Calculated properties

r2SCAN predicts that the 99Ru Mössbauer spectrum of ScHfRuRh (space group P4mm) has a Ru isomer shift relative to Ru metal of -0.09 mm/s, a Ru Mössbauer quadrupole coupling constant e²qQ of 0.18 mm/s, a main component Vzz of the EFG tensor at Ru of 2.30 ×10²¹ V/m² and a Ru-site field-gradient asymmetry parameter of 0.00.
r2SCAN predicts that the 99Ru Mössbauer spectrum of Pt12RuNi3 (space group P4/mmm) has a Ru isomer shift relative to Ru metal of -0.44 mm/s and a Ru Mössbauer quadrupole coupling constant e²qQ of 0.01 mm/s.
r2SCAN gives the 99Ru Mössbauer spectrum of RuVSc (space group Cmcm) a Ru isomer shift relative to Ru metal of 0.04 mm/s, a Ru Mössbauer quadrupole coupling constant e²qQ of -0.19 mm/s, a main component Vzz of the EFG tensor at Ru of -2.46 ×10²¹ V/m² and a Ru-site field-gradient asymmetry parameter of 0.32.
r2SCAN predicts that the 99Ru Mössbauer spectrum of TaCoRuIn (space group F-43m) has a Ru isomer shift relative to Ru metal of -0.22 mm/s, a Ru Mössbauer quadrupole coupling constant e²qQ of -0.04 mm/s, a main component Vzz of the EFG tensor at Ru of -0.53 ×10²¹ V/m² and a Ru-site field-gradient asymmetry parameter of 0.00.
r2SCAN gives the 99Ru Mössbauer spectrum of RuScLaO6 (space group P312) a Ru isomer shift relative to Ru metal of 0.29 mm/s, a Ru Mössbauer quadrupole coupling constant e²qQ of 0.15 mm/s, a main component Vzz of the EFG tensor at Ru of 1.97 ×10²¹ V/m² and a Ru-site field-gradient asymmetry parameter of 0.00.
r2SCAN gives the 99Ru Mössbauer spectrum of MnCr2RuO8 (space group Cmmm) a Ru isomer shift relative to Ru metal of -0.02 mm/s, a Ru Mössbauer quadrupole coupling constant e²qQ of -0.96 mm/s, a main component Vzz of the EFG tensor at Ru of -12.3 ×10²¹ V/m² and a Ru-site field-gradient asymmetry parameter of 0.58.
r2SCAN predicts that the 99Ru Mössbauer spectrum of Nb2CrRu (space group P4/mmm) has a Ru isomer shift relative to Ru metal of 0.05 mm/s, a Ru Mössbauer quadrupole coupling constant e²qQ of -0.14 mm/s, a main component Vzz of the EFG tensor at Ru of -1.80 ×10²¹ V/m² and a Ru-site field-gradient asymmetry parameter of 0.00.
r2SCAN predicts that the 99Ru Mössbauer spectrum of Rh4RuSc5 (space group P4/mmm) has a Ru isomer shift relative to Ru metal of -0.11 mm/s, a Ru Mössbauer quadrupole coupling constant e²qQ of 0.25 mm/s, a main component Vzz of the EFG tensor at Ru of 3.27 ×10²¹ V/m² and a Ru-site field-gradient asymmetry parameter of 0.00.
r2SCAN predicts that the 99Ru Mössbauer spectrum of Ta3RuRb2O12 (space group R-3m) has a Ru isomer shift relative to Ru metal of 0.52 mm/s, a Ru Mössbauer quadrupole coupling constant e²qQ of -1.32 mm/s, a main component Vzz of the EFG tensor at Ru of -17.0 ×10²¹ V/m² and a Ru-site field-gradient asymmetry parameter of 0.00.
r2SCAN gives the 99Ru Mössbauer spectrum of LaRuSn (space group Pnma) a Ru isomer shift relative to Ru metal of -0.47 mm/s, a Ru Mössbauer quadrupole coupling constant e²qQ of 0.60 mm/s, a main component Vzz of the EFG tensor at Ru of 7.79 ×10²¹ V/m² and a Ru-site field-gradient asymmetry parameter of 0.27.
r2SCAN predicts that the 99Ru Mössbauer spectrum of 6H-perovskite Ru2Ba3NaO9 has a Ru isomer shift relative to Ru metal of 0.21 mm/s, a Ru Mössbauer quadrupole coupling constant e²qQ of -0.42 mm/s, a main component Vzz of the EFG tensor at Ru of -5.36 ×10²¹ V/m² and a Ru-site field-gradient asymmetry parameter of 0.00.
r2SCAN predicts that the 99Ru Mössbauer spectrum of RuCoCaSi2 (space group I-4m2) has a Ru isomer shift relative to Ru metal of -0.20 mm/s, a Ru Mössbauer quadrupole coupling constant e²qQ of 0.30 mm/s, a main component Vzz of the EFG tensor at Ru of 3.90 ×10²¹ V/m² and a Ru-site field-gradient asymmetry parameter of 0.00.
r2SCAN gives the 99Ru Mössbauer spectrum of Ga3PdRu2 (space group P4/mmm) a Ru isomer shift relative to Ru metal of -0.62 mm/s, a Ru Mössbauer quadrupole coupling constant e²qQ of 0.14 mm/s, a main component Vzz of the EFG tensor at Ru of 1.75 ×10²¹ V/m² and a Ru-site field-gradient asymmetry parameter of 0.00.
r2SCAN gives the 99Ru Mössbauer spectrum of RuCrTaTi (space group P4mm) a Ru isomer shift relative to Ru metal of 0.04 mm/s, a Ru Mössbauer quadrupole coupling constant e²qQ of -0.21 mm/s, a main component Vzz of the EFG tensor at Ru of -2.76 ×10²¹ V/m² and a Ru-site field-gradient asymmetry parameter of 0.00.
r2SCAN gives the 99Ru Mössbauer spectrum of HfTiRuIr (space group F-43m) a Ru isomer shift relative to Ru metal of -0.16 mm/s and a Ru Mössbauer quadrupole coupling constant e²qQ of 0.00 mm/s.
r2SCAN predicts that the 99Ru Mössbauer spectrum of AlTaRu2 (space group P4/mmm) has a Ru isomer shift relative to Ru metal of -0.24 mm/s, a Ru Mössbauer quadrupole coupling constant e²qQ of -0.27 mm/s, a main component Vzz of the EFG tensor at Ru of -3.43 ×10²¹ V/m² and a Ru-site field-gradient asymmetry parameter of 0.03.
r2SCAN predicts that the 99Ru Mössbauer spectrum of RuTa (space group Cmmm) has a Ru isomer shift relative to Ru metal of 0.01 mm/s, a Ru Mössbauer quadrupole coupling constant e²qQ of -0.14 mm/s, a main component Vzz of the EFG tensor at Ru of -1.76 ×10²¹ V/m² and a Ru-site field-gradient asymmetry parameter of 0.26.
r2SCAN gives the 99Ru Mössbauer spectrum of RuNi2Zr3 (space group P4/mmm) a Ru isomer shift relative to Ru metal of 0.02 mm/s, a Ru Mössbauer quadrupole coupling constant e²qQ of 0.03 mm/s, a main component Vzz of the EFG tensor at Ru of 0.41 ×10²¹ V/m² and a Ru-site field-gradient asymmetry parameter of 0.00.
r2SCAN predicts that the 99Ru Mössbauer spectrum of Al5RuZr (space group P4/mmm) has a Ru isomer shift relative to Ru metal of -0.20 mm/s, a Ru Mössbauer quadrupole coupling constant e²qQ of 0.00 mm/s, a main component Vzz of the EFG tensor at Ru of 0.064 ×10²¹ V/m² and a Ru-site field-gradient asymmetry parameter of 0.00.
r2SCAN predicts that the 99Ru Mössbauer spectrum of AlRuMg2 (space group P4mm) has a Ru isomer shift relative to Ru metal of -0.45 mm/s, a Ru Mössbauer quadrupole coupling constant e²qQ of 0.48 mm/s, a main component Vzz of the EFG tensor at Ru of 6.20 ×10²¹ V/m² and a Ru-site field-gradient asymmetry parameter of 0.00.
r2SCAN gives the 99Ru Mössbauer spectrum of Ga8RuU2 (space group P4/mmm) a Ru isomer shift relative to Ru metal of -0.34 mm/s, a Ru Mössbauer quadrupole coupling constant e²qQ of -0.27 mm/s, a main component Vzz of the EFG tensor at Ru of -3.46 ×10²¹ V/m² and a Ru-site field-gradient asymmetry parameter of 0.00.
r2SCAN predicts that the 99Ru Mössbauer spectrum of RhRu2YB (space group P4/mmm) has a Ru isomer shift relative to Ru metal of -0.27 mm/s, a Ru Mössbauer quadrupole coupling constant e²qQ of -0.79 mm/s, a main component Vzz of the EFG tensor at Ru of -10.2 ×10²¹ V/m² and a Ru-site field-gradient asymmetry parameter of 0.29.
r2SCAN predicts that the 99Ru Mössbauer spectrum of cubic double perovskite RuGdBa2O6 has a Ru isomer shift relative to Ru metal of 0.09 mm/s, a Ru Mössbauer quadrupole coupling constant e²qQ of 0.03 mm/s, a main component Vzz of the EFG tensor at Ru of 0.40 ×10²¹ V/m² and a Ru-site field-gradient asymmetry parameter of 0.03.
r2SCAN gives the 99Ru Mössbauer spectrum of Ga3RuMg2 (space group Cmcm) a Ru isomer shift relative to Ru metal of -0.58 mm/s and a Ru Mössbauer quadrupole coupling constant e²qQ of -0.02 mm/s.
r2SCAN predicts that the 99Ru Mössbauer spectrum of Ga2Ru4MnCr (space group P4/mmm) has a Ru isomer shift relative to Ru metal of -0.33 mm/s.
r2SCAN gives the 99Ru Mössbauer spectrum of Rh2RuFe (space group I4/mmm) a Ru isomer shift relative to Ru metal of -0.12 mm/s, a Ru Mössbauer quadrupole coupling constant e²qQ of 0.12 mm/s, a main component Vzz of the EFG tensor at Ru of 1.50 ×10²¹ V/m² and a Ru-site field-gradient asymmetry parameter of 0.13.
r2SCAN gives the 99Ru Mössbauer spectrum of Ga2RuLa (space group P2_1/m) a Ru isomer shift relative to Ru metal of -0.34 mm/s, a Ru Mössbauer quadrupole coupling constant e²qQ of 1.08 mm/s, a main component Vzz of the EFG tensor at Ru of 13.9 ×10²¹ V/m² and a Ru-site field-gradient asymmetry parameter of 0.25.
r2SCAN gives the 99Ru Mössbauer spectrum of ZnRhRuGe (space group F-43m) a Ru isomer shift relative to Ru metal of -0.67 mm/s and a Ru Mössbauer quadrupole coupling constant e²qQ of 0.00 mm/s.
r2SCAN gives the 99Ru Mössbauer spectrum of BiRuAs (space group P2_1/c) a Ru isomer shift relative to Ru metal of -0.44 mm/s, a Ru Mössbauer quadrupole coupling constant e²qQ of 0.15 mm/s, a main component Vzz of the EFG tensor at Ru of 1.95 ×10²¹ V/m² and a Ru-site field-gradient asymmetry parameter of 0.72.
r2SCAN gives the 99Ru Mössbauer spectrum of L21 GaNbRu2 a Ru isomer shift relative to Ru metal of -0.38 mm/s and a Ru Mössbauer quadrupole coupling constant e²qQ of 0.00 mm/s.
r2SCAN gives the 99Ru Mössbauer spectrum of Ru2La2CP2 (space group C2/m) a Ru isomer shift relative to Ru metal of -0.20 mm/s, a Ru Mössbauer quadrupole coupling constant e²qQ of -0.19 mm/s, a main component Vzz of the EFG tensor at Ru of -2.49 ×10²¹ V/m² and a Ru-site field-gradient asymmetry parameter of 0.33.
r2SCAN predicts that the 99Ru Mössbauer spectrum of RuWTi2 (space group P4/mmm) has a Ru isomer shift relative to Ru metal of 0.02 mm/s, a Ru Mössbauer quadrupole coupling constant e²qQ of -0.22 mm/s, a main component Vzz of the EFG tensor at Ru of -2.87 ×10²¹ V/m² and a Ru-site field-gradient asymmetry parameter of 0.00.